Simulation summary

compound	space group	system	functional	remark	result
Rb2Ba2BiSb	P-4m2	-	PBE0	-	bulk modulus 18 GPa
HfZrV$_{2}$Ge$_{2}$	I4mm, tetragonal	in the unit cell of HfZrNb$_{2}$Ge$_{2}$	DFT-HSE06	without LO-TO splitting	highest zone-center phonon frequency 265 cm⁻¹
PtCuAg$_{2}$	P4mm, tetragonal	-	DFT-HSE06	-	calculated band gap 0.00 eV
KBaBiI6	P312	-	DFT-r2SCAN	-	density 4.129 g/cm³; mean distance to the nearest neighbour 3.195 Å; lattice constant a 8.416 Å; lattice constant c 7.520 Å; mean distance from the Ba site to its 6 nearest neighbours 3.445 Å